Simulation summary

N at the Σ5 (210)[001] symmetric tilt grain boundary in fcc Au, one solute atom per 0.76 nm² by r²SCAN (remark: only its sign was checked against measurements) → Δ(2γ_int) per solute atom in the Rice-Wang model, solute in the as-cleaved position (negative = embrittling) -0.59 eV, change in work of separation per unit area (solute left in its as-cleaved position) -0.12 J/m2
reaction Ni(CH2CHCH2)Cp(g) + 8 HCOOH(g) → Ni(s) + 16 CO(g) + 13 H2(g) by r2SCAN+rVV10//rev-vdW-DF2 (remark: this method missed its lab check, putting depositions too far uphill) → electronic energy change of the reaction, ΔE 20.19 eV, reaction free energy at 200 °C with each gas at 1 bar 3.73 eV, reaction free energy at 300 °C with each gas at 1 bar 0.99 eV, reaction free energy at 400 °C with each gas at 1 bar -1.77 eV
TiN (Fm-3m, cubic), interstitial phosphorus diffusion, at the energy minimum P displaces one N atom and sits on its lattice site by RPBE + harmonic transition-state theory on rescaled r2SCAN geometries and vibrations (remark: not checked against measurements; the small cell strains the interstitial, raising its energy; the small cell strains the saddle, raising its energy; a lower path may have been missed; most of the impurity would be trapped at vacancies, so a measured diffusivity would be lower) → log10 of the diffusion coefficient in m²/s at 100 °C -29.1, log10 of the diffusion coefficient in m²/s at 400 °C -19.1, log10 of the diffusion coefficient in m²/s at 800 °C -14.5, Arrhenius activation energy E_a of diffusion at 400 °C 1.66 eV, log₁₀[D₀/(m² s⁻¹)] at 400 °C -6.7
hydroxylated monoclinic HfO2(-111) surface (2.3 terminal OH/nm², 2.3 bridging OH/nm²), surface O atom (bonded to Hf, and to Hf of the adsorbate; accepting an H bond from O; level with the adsorbate-free surface's top heavy atom) beside the adsorbed product of the step O-Hf(NEtMe)3* + O → O-Hf(NEtMe)2(NMeCHMe)* + OH (earlier: Hf(NEtMe)4 binds at O-H and loses NEtMe as HNEtMe), coverage = 0.76/nm2 by HSE06 ΔSCF on r2SCAN+rVV10 geometries (remark: its lab check passed, but had no case like this; the product may have lower forms) → O 1s BE (vs. E_vac of the adsorbate-free surface, one-point calibration to experiment) 534.97 eV, O 1s core-level shift with respect to the substrate line -0.23 eV
one Se atom on free-standing monolayer 1H-WSe2 with two Se vacancies, one in each face and as close as they can be, at the transition state for passing through by r2SCAN+rVV10 (remark: bonds of the sheet break open; changing places with one of the sheet's atoms may be far easier; within the noise) → ν̃ of the 3rd highest guest mode (rigid sheet, harmonic, imaginary as negative) -69 cm-1
pristine (110) surface of rutile GeO2, ordered monolayer of the carboxylic acid C19H38O2 (R-COOH → RCOO* + H*, R = octadecyl, H* on a surface anion), areal density 2.8 nm⁻², 1-molecule supercell by BEEF-vdW on rev-vdW-DF2 geometries (remark: not checked against measurements; sensitive to the slab's thickness) → reaction energy per molecule relative to the uncoated surface and gas-phase molecules (negative = favorable) -2.63 eV
Ir_Al in RuAl(100) (Al-terminated, top-plane site) by rev-vdW-DF2 → height of Ir relative to the top atomic plane of the clean surface 0.24 Å, displacement Δr of Ir from its nominal lattice site 0.24 Å, nearest Ir–Ru separation 2.63 Å, nearest Ir–Al separation 2.84 Å, Bader charge on Ir -0.95 e, maximum host-atom displacement 0.19 Å
a shorted capacitor of polar (Pca21) Hf0.5Zr0.5O2 (001) between W(110) electrodes, 8 cation planes thick, ordered alloy, bcc W strained to fit the film, abrupt single-domain model, polarization counted from cubic fluorite, with Ti in place of all the outermost cations at its top interface, polarized away from the top interface by PBEsol on r2SCAN+rVV10 geometries (remark: not checked against measurements) → E_⊥ in the film (normal to the film plane, negative if opposing P) 1.3 MV/cm
single Pb adatom on clean α-Al2O3(0001) by GGA-PBEsol (remark: the same calculation in r2SCAN+rVV10 missed its lab check on metal adatoms) → adsorption energy relative to the free atom (negative = bound) -1.805 eV
InGaZnO4 in a low-density amorphous state at 4.75 g/cm³, O atom (bonded to 1 In, 1 Ga and 2 Zn; 3.19 Å from the defect) at two interstitial H from a split H2 (charge 0; as one H on metal and a hydroxyl; the metals nearest to either H are In at 1.7 Å, Zn at 2.4 Å, Zn at 2.4 Å, In at 2.8 Å and Zn at 3.4 Å) by r²SCAN (remark: not checked against measurements; a learned potential made the glass; the structure isn't a minimum in HSE06; with the core hole its sign may differ) → initial-state O 1s core-level binding energy shift relative to the O average in the defect-free film 0.30 eV, O 1s binding energy shift in the initial-state approximation, relative to the same atom without the defect 0.18 eV
adsorbate-free Co (0001) facet, Cl atom (in BCl2; bonded to B, and to Co of the surface; one of 2 alike) of the adsorbed product of the step BCl3 → BCl2* + Cl*, coverage = 1.19/nm2 by r2SCAN+rVV10 (remark: the product may have lower forms) → Cl-B bond distance 1.83 Å, Cl–Co bond length to the surface 2.55 Å, height h above the top non-H atom of the adsorbate-free slab 2.6 Å
Mo (Im-3m, cubic), randomly distributed Sn_Mo substitutional defects, c = 3.0/100 per lattice site, no phonons, direction-averaged by LDA + Kubo-Greenwood on PBEsol geometries → residual electrical resistivity 22.1 μΩ cm, residual resistivity per unit defect concentration 7.4 μΩ cm per % of sites
H2O2 + Hf(OH)3(NH2) reaction yielding NH3 + Hf(OH)3(OOH) in water, undissociated solutes at 1 mol L⁻¹ in pure water, no explicit solvent molecules by r2SCAN-D4/SMD//B3LYP-D4 (remark: checked against only a few measurements) → ΔG_rxn at 25 °C -79.7 kJ/mol
gas-phase formation of Pt(CH3)I(CO)2 and CH4 from Pt(CH3)2(CO)2 and HI by protonolysis by PBE0-D3(BJ)//ωB97X-D3(BJ) (remark: the same calculation in ωB97M-V missed its lab check on transition metals' reaction enthalpies) → molar reaction enthalpy Δ_rH at T = 298 K -135.0 kJ/mol
monoclinic Ga2O3, Ca_Ga–Vac_Ga, charge state -1, total spin 1/2, Ga sites with CN = 4 (avg. Ga–O 1.84 Å) and CN = 6 (avg. 2.00 Å), point group ≈ C1 by HSE → total calcium spin population 0.00 electrons, total gallium spin population 0.00 electrons, total oxygen spin population 1.00 electrons
W(110)/amorphous Al2O3/W(110) with an excess of 6.2 O atoms nm⁻², Al atom (bonded to 4 O at 1.83 to 1.92 Å and 1 W at 3.22 Å; 2.0 Å from the defect's centre; 2.8 Å into the amorphous Al2O3 from the electrode's outer plane) at an O vacancy (1.4 Å outside the electrode's outer plane) in a stack by LAK ΔSCF on r2SCAN geometries (remark: atoms' shifts narrowly missed their lab check; one small model of the interface; the stack has a lower, rebuilt form; the shift's zero is unsure by a few tenths of an eV; the frozen core made Al's shifts 12% off in test molecules) → Al 2p core-level shift (CLS) referenced to the average binding energy 3 to 5.5 Å from the metal in amorphous Al2O3 with the defect absent -1.00 eV